crystal  space group  system  theory  remark  result
tetragonal Al5 N6 Sc1  P-4m2  -  TASK  -  calculated bandgap 3.77 eV
ZrSnO4  C2/c  -  HLE17  -  calculated lowest direct bandgap 3.899 eV
rhombohedral F6 Ga1 V1  R-3  -  r2SCAN  without LO-TO splitting  highest phonon wavenumber at q = 0 (without LO–TO splitting) 650 cm⁻¹
tetragonal Ge4 Hf1 Ni2 Ta1  P4mm  -  HSE06  -  formation energy from the elements -0.42 eV atom⁻¹
AlRh  I41/amd  -  PBEsol  -  mean atomic volume 13.6 Å³/atom
monoclinic C2 Cd1 N2 Se2  C2/c  -  evGW0@r2SCAN  -  calculated lowest direct bandgap 4.561 eV
rhombohedral Cr1 Hf2 N1  R-3m  -  PET-OMat-S (machine-learned potential)  -  mean atomic volume 15.4 Å³/atom
ilmenite-type ZnGeO3  -  +2.4% biaxial strain in (0001), no Poisson relaxation  r2SCAN  -  strain energy 18.42 meV per atom; average in-plane stress (tensile positive) 11.83 GPa